{"formula": "CoNiCu", "sg": "I4mm", "case": "(1 1 0) face, 8.7 Å film", "xc": "DFT (r2SCAN)", "calculated energy gap [eV]": 0.00}
{"formula": "Mg3NiC4", "sg": "Immm", "case": "(010) surface, 6.5 Å film", "xc": "DFT (PBE)", "calculated energy gap [eV]": 0.00}
{"formula": "YBiSSe2", "sg": "R3m", "xc": "PBE+D3(BJ)", "calculated energy gap [eV]": 1.18}
{"formula": "SnSi₅C₂", "sg": "Cm", "case": "(0 1 0) face, 8.9 Å film", "xc": "DFT (r2SCAN)", "calculated energy gap [eV]": 0.00}